crystal & space group & case & functional & remark & ΔE_sub [eV] \\
\hline
In₇As₃Sb₄ & C2/m & Hg_In center (next to 1 As and 5 Sb), 1 in 21 & mBEEF & doubtful: it includes the strain energy of another functional's geometry & 0.33 \\
chalcopyrite silver aluminium diselenide & I4̄2d & O_Se center, 1 in 16 & optB86b-vdW & doubtful: it includes the strain energy of another functional's geometry & -2.42 \\
Heusler TiCo₂Al & Fm3̄m & Hg_Al center, 1 in 8 & r²SCAN+rVV10 & - & 2.70 \\
Ni5AsTe2 & - & P substituting for As in a sheet, 1 in 4 & DFT-r2SCAN & doubtful: the reference from which the result counts may be unsound & -0.89 \\
Na2GeS3 & P21/c & O substituting for S (5-fold site), 1 in 12 & DFT-PBEsol & - & -1.29 \\
Mo2Se3Te & P3m1 & Fe substituting for Mo (next to 3 Se and 3 Te), 1 in 8 & DFT (LDA) & doubtful: it includes the strain energy of another functional's geometry & 1.81 \\
Y2CoIn8 & Cmmm & Hf substituting for Y, 1 in 6 & DFT-HSE06 & - & 1.56 \\
L12 Ni3Ge & Pm-3m & Sc substituting for Ni, 1 in 24 & DFT-r2SCAN & - & -0.06 \\
Sc₃Ir₂Ga₃ & P31m & La_Sc center, 1 in 9 & vdW-DF-C09 & doubtful: it includes the strain energy of another functional's geometry & 0.75 \\
chalcopyrite copper thiogallate & I4̄2d & Ge_S center, 1 in 16 & DFT-r2SCAN & - & 2.82 \\
rock-salt cadmium(II) selenide & - & Sb_Se center, 1 in 27 & DFT (LDA) & doubtful: it includes the strain energy of another functional's geometry & 1.56 \\
TiNi4Cu & F-43m & Hf substituting for Ti, 1 in 4 & optB86b-vdW & doubtful: it includes the strain energy of another functional's geometry & -0.71 \\
vanadium aluminium carbide MAX phase & P6₃/mmc & W_V center, 1 in 16 & MACE-MPA-0 (machine-learned potential) & - & 0.90 \\
Ba3W2O9 & R-3c & Ga substituting for W, 1 in 4 & DFT-PBEsol & - & 8.59 \\
Y₂HfO₅ & C2/c & Nb_Hf center, 1 in 4 & DFT-HSE06 & - & 3.10 \\
RuAl2 & I4/mmm & Ni substituting for Al, 1 in 18 & DFT-r2SCAN & doubtful & 1.32 \\
Ba₂SbTe₅ & I4mm & As_Sb center, 1 in 4 & DFT-r2SCAN & doubtful & 0.37 \\
BeAg₂SnS₄ & I4̄2m & Ga_Sn center, 1 in 4 & DFT-r2SCAN & - & -0.41 \\
ScSb3S6 & P21/m & Cl substituting for S (site 4 of 6), 1 in 24 & r²SCAN+D3(BJ) & - & 0.22 \\
Bi2Sb2Te3 & R-3m & As substituting for Bi, 1 in 8 & DFT-r2SCAN & - & 0.10 \\
IrRhNiAl₃ & P3m1 & Hg_Al center (next to 3 Ir, 2 Ni and 3 Rh), 1 in 18 & DFT-r2SCAN & doubtful & 3.21 \\
LaAuSb & P63/mmc & Bi substituting for Sb, 1 in 12 & BLYP+D3(BJ) & doubtful: it includes the strain energy of another functional's geometry & 0.42 \\
Ta₂V₃Co & R3̄m & Nb_V center, 1 in 12 & rev-vdW-DF2 & doubtful: it includes the strain energy of another functional's geometry & 0.71 \\
Mg₂Cu₃Zn & P6₃/mmc & Au_Zn center, 1 in 6 & GAM & doubtful: it includes the strain energy of another functional's geometry & 0.19 \\